First-principles data

According to HSEsol, tetragonal Y2Cu3Zn4Al [P-4m2] has an average DOS within approximately ±0.4 eV of the Fermi level of 0.426 states/eV per atom. According to SOGGA, a neutral vacancy on the Al sublattice (VAl) in hexagonal Ti2FeAl3 [P6_3/mmc] (simulation box of 36 atoms) (remark: doubtful: the result may owe much to the strain of another method's geometry) has an average DOS within approximately ±0.4 eV of the Fermi level of 1.114 states/eV per atom. According to DFT-HSE06, neutral Rh on the Sn site (RhSn) in tetragonal Rh2PtSn [P4/mmm] (simulation box of 32 atoms) has an average DOS within approximately ±0.4 eV of the Fermi level of 0.576 states/eV per atom. According to DFT-PBEsol, trigonal WMoC [P-3m1] has an average DOS within approximately ±0.4 eV of the Fermi level of 0.487 states/eV per atom.